DFT results

(010) Cu3Ni2Pt surface (space group Cm), 3.9 Å film by PBEsol => mean distance to the nearest neighbour 2.417 Å, distance between the film's outermost nuclei 2.662 Å, shortest distance between two atoms 2.244 Å
In2Te, (110)-oriented film, about 12 Å thick, with Ag for the outermost In by PBEsol => mean distance to the nearest neighbour 2.884 Å, height between the outermost atoms 11.63 Å, distance from a replaced site to the nearest atom of the rest of the film 2.768 Å
(100) BiTl5Se4 surface (space group C2/m), 8.4 Å film by HSE06 => mean distance to the nearest neighbour 2.994 Å, distance between the film's outermost nuclei 6.868 Å, shortest distance between two atoms 2.937 Å
Ag8Au3, (100)-oriented film, about 9 Å thick ({510} on the underlying cubic axes), with Pd for the outermost Ag by PBEsol => mean distance to the nearest neighbour 2.776 Å, height between the outermost atoms 7.813 Å, distance from a replaced site to the nearest atom of the rest of the film 2.668 Å
(110) Li2SiO3 surface (space group Cmc21), 9.3 Å film by r2SCAN => mean distance to the nearest neighbour 1.694 Å, distance between the film's outermost nuclei 9.218 Å, shortest distance between two atoms 1.566 Å
CuAgSr, (11-20)-oriented film, about 11 Å thick, with Pd for the outermost Ag by PBEsol => mean distance to the nearest neighbour 2.705 Å, height between the outermost atoms 8.772 Å, distance from a replaced site to the nearest atom of the rest of the film 2.447 Å
(110) Rh5ScMg4 surface (space group P4/mmm), 6.6 Å film by r2SCAN => mean distance to the nearest neighbour 2.645 Å, distance between the film's outermost nuclei 4.583 Å, shortest distance between two atoms 2.587 Å
CN (space group Pnnm), (010) surface, 15.8 Å film by r2SCAN => mean distance to the nearest neighbour 1.415 Å, distance between the film's outermost nuclei 14.02 Å, shortest distance between two atoms 1.376 Å
(010) CoScP surface (space group Pnma), 3.7 Å film by r2SCAN => mean distance to the nearest neighbour 2.267 Å, distance between the film's outermost nuclei 2.032 Å, shortest distance between two atoms 2.160 Å
Pt8PdAl2 (space group C2/m), (001) surface, 17.8 Å film by r2SCAN => mean distance to the nearest neighbour 2.611 Å, distance between the film's outermost nuclei 17.14 Å, shortest distance between two atoms 2.505 Å
(11-20) SnGaZr4C2 surface (space group P-6m2), 5.0 Å film by r2SCAN => mean distance to the nearest neighbour 2.344 Å, distance between the film's outermost nuclei 3.249 Å, shortest distance between two atoms 2.146 Å
β-quartz GeO2 by PBEsol (remark: doubtful) => mean distance to the nearest neighbour 1.736 Å, lattice constant c 5.897 Å, mean distance from Ge to its 4 nearest neighbours 1.736 Å
(10-10) PbCdCa surface (space group P-62m), 6.7 Å film by r2SCAN => mean distance to the nearest neighbour 3.067 Å, distance between the film's outermost nuclei 5.399 Å, shortest distance between two atoms 2.937 Å
(100) In7Ir2Ca surface (space group I4/mmm), 9.1 Å film by r2SCAN => mean distance to the nearest neighbour 2.806 Å, distance between the film's outermost nuclei 7.678 Å, shortest distance between two atoms 2.583 Å
(001) TiLu2O5 surface (space group Cmcm), 5.1 Å film by HSE06 => mean distance to the nearest neighbour 1.978 Å, distance between the film's outermost nuclei 3.505 Å, shortest distance between two atoms 1.778 Å
(100) PtRh2 surface (space group Pnma), 10.8 Å film by r2SCAN => mean distance to the nearest neighbour 2.624 Å, distance between the film's outermost nuclei 9.248 Å, shortest distance between two atoms 2.577 Å